Calculated properties

## Ru2PtNiGe4 (Pm)
GGA-PBEsol results
min. Pt–1NN distance: 2.466 Å
maximum first-shell bond length around platinum: 3.206 Å